Calculated properties

fluorite-type platinum dialuminide by PBEsol+SOC => D(E) averaged from about 0.2 eV below to about 0.2 eV above E_F 0.394 states/eV per atom, average electron speed at the Fermi level 9.402 10⁵ m/s
GaAlPAs [P3m1] by GFN1-xTB (tight binding) => mean atomic volume 22.4 Å³/atom